DFT results

Compound & Space group & Case & Functional & Harmonic average of the effective mass of holes over crystal directions [m₀] \\
\hline
CdHgZn₃Se₅ & Imm2, #44 & biaxially strained by +1% in the (001) plane & PBEsol+D3 & 0.149 \\